Simulation summary

compound & space group & system & method & remark & result \\
\hline
LaCuOSe & P4/nmm & +2% uniaxial strain along [100], other dimensions held & PBEsol & - & strain energy E_s 3.543 meV atom⁻¹; σ (uniaxial, tension positive) 3.358 GPa \\
smithsonite (ZnCO3) & - & -1.2% uniaxial strain along [0001] & PET-MAD-S 1.6 (machine-learned potential) & - & strain energy E_s 0.495 meV atom⁻¹; σ (uniaxial, tension positive) -1.429 GPa \\
ScHfMo2Ga2 & Amm2 & +3% uniaxial strain along [010] & PBEsol & - & strain energy E_s 7.248 meV atom⁻¹; σ (uniaxial, tension positive) 4.636 GPa \\
SrCaC2O6 & Pmc21 & +0.75% biaxial strain in the (001) plane & CHGNet 0.3.0 (machine-learned potential) & - & strain energy E_s 0.381 meV atom⁻¹; mean in-plane stress (negative in compression) 0.612 GPa \\
Ge4S7Se & P3m1 & +3% biaxial strain in the (0001) plane, other dimensions held & MACE-MPA-0+D3(BJ) (machine-learned potential) & - & strain energy E_s 20.82 meV atom⁻¹; mean in-plane stress (negative in compression) 5.072 GPa \\
SiGe & Cm & +1.5% shear strain between [010] and [001] & GFN1-xTB (tight binding) & - & strain energy E_s 0.577 meV atom⁻¹; shear stress component 0.533 GPa \\
NaHZnSiO4 & P212121 & +2.25% biaxial strain in the (100) plane & PET-OMAD-S (machine-learned potential) & - & strain energy E_s 5.105 meV atom⁻¹; mean in-plane stress (negative in compression) 3.053 GPa \\
Ni4B3 & C2/c & -1% biaxial strain in the (001) plane & MACE-MPA-0 (machine-learned potential) & - & strain energy E_s 2.312 meV atom⁻¹; mean in-plane stress (negative in compression) -4.494 GPa \\
Hg2STe & P-4m2 & +0.5% uniaxial strain along [001] & r²SCAN+rVV10 & - & strain energy E_s 0.054 meV atom⁻¹; σ (uniaxial, tension positive) 0.109 GPa \\
CaMoO3 & Cmcm & -1.5% biaxial strain in the (001) plane & PET-OMat-S (machine-learned potential) & doubtful: it relaxed to a cell whose proportions differ from the given one's by over 8% & strain energy E_s 4.642 meV atom⁻¹; mean in-plane stress (negative in compression) -4.180 GPa \\
S & Pm-3m & +1.5% uniaxial strain along [111], other dimensions held & TPSS & doubtful: the k-mesh, or the interpolation on it, may be too coarse & strain energy E_s 0.685 meV atom⁻¹; σ (uniaxial, tension positive) 1.151 GPa \\
Ni3Ag3Al2 & Pmm2 & -2% biaxial strain in the (001) plane & EAM (force field) & - & strain energy E_s 5.481 meV atom⁻¹; mean in-plane stress (negative in compression) -2.931 GPa \\
NaCrTeS4 & P2/m & -4.5% uniaxial strain along [010] & SevenNet-0 (machine-learned potential) & - & strain energy E_s 6.539 meV atom⁻¹; σ (uniaxial, tension positive) -1.952 GPa \\
w-AlN & - & +3.6% shear strain between [0001] and [11-20] & MACE-MPA-0 (machine-learned potential) & - & strain energy E_s 4.393 meV atom⁻¹; shear stress component 3.670 GPa \\
Mg2Zn5O7 & Cm & -1.2% biaxial strain in the (001) plane & rigid-ion Morse (force field) & - & strain energy E_s 2.283 meV atom⁻¹; mean in-plane stress (negative in compression) -2.558 GPa \\
Au2Pb & Fd-3m & +1.6% biaxial strain in the (001) plane & r2SCAN & doubtful: the k-mesh, or the interpolation on it, may be too coarse & strain energy E_s 3.634 meV atom⁻¹; mean in-plane stress (negative in compression) 1.650 GPa \\